Formula  Symmetry  Functional  Calculated E<sub>gap</sub> [eV]
Zn3BN3  R32  DFT-r2SCAN  0.00